Simulation summary

Compound & Space group & Theory & Result \\
\hline
InAlF$_{6}$ & #148 & r²SCAN & magnetic moment per atom 0.00 Bohr magnetons per atom \\
NaZn$_{2}$InS$_{4}$ & #166 & r²SCAN & D$_{calc}$ 4.04 g/cm3; decomposition energy ΔE$_{d}$ (compound minus competing phases) 28 meV/atom; atomisation energy per atom 3.30 eV per atom \\